First-principles data

Compound & Symmetry & Case & Functional & Remark & Result \\
\hline
tetragonal Sr$_{2}$Rh$_{4}$NiBi$_{3}$ & P$\bar{4}$m2 & - & MACE-MPA-0 (machine-learned potential) & - & Hill shear modulus 16.38 GPa; polycrystalline Young's modulus (Hill) 45.73 GPa; elastic stiffness coefficient c$_{11}$ 92.98 GPa; elastic stiffness coefficient c$_{12}$ 49.85 GPa; elastic stiffness coefficient c$_{13}$ 73.47 GPa; elastic stiffness coefficient c$_{33}$ 102.4 GPa \\
tetragonal La$_{4}$AsSe$_{7}$ & P$\bar{4}$m2 & - & PBEsol & - & volume 25 Å³ per atom \\
rhombohedral BaLaNO & R3m & (0001) plane strained biaxially by -2.4% & HSE06 & - & unit-cell parameter a 3.701 Å; c 19.33 Å; volumetric mass density 6.653 g/cm3; mean distance to the closest neighbouring atom 2.581 Å; d$_{min}$(La–first shell) 2.469 Å; maximum distance from La to its first-shell neighbors 2.659 Å \\
orthorhombic Ga$_{2}$BN$_{3}$ & Imm2 & external pressure of 5 GPa & G0W0+BSE & - & 589 nm refractive index with excitonic contributions included 2.388 \\
gray As & R$\bar{3}$m & uniaxially strained by +2% along [1$\bar{1}$00], zero transverse strain & LDA & - & energy relative to the unstrained structure 3.541 meV atom⁻¹; axial stress under uniaxial loading (tensile positive) 3.014 GPa \\
cubic Cs$_{2}$PF$_{6}$ & Fm$\bar{3}$m & - & PBEsol & - & lowest ω$_{opt}$(Γ) (< 0 if imaginary) 60.45 cm⁻¹ \\
rhombohedral Zr$_{5}$C$_{4}$O & R$\bar{3}$m & - & optB88-vdW & doubtful: it includes the strain energy of another functional's geometry & formation energy from the elements -1.4 eV atom⁻¹ \\
trigonal ordered Hf$_{0.8}$Zr$_{0.2}$S$_{1.2}$Se$_{0.8}$ & P3m1 & external pressure of 0.5 GPa & B1WC & - & calculated smallest valence-to-conduction band gap at the same k-point 2.128 eV \\